ErCoSb (F-43m) by GGA-PBEsol -> volume per atom 20.0 Å^3/atom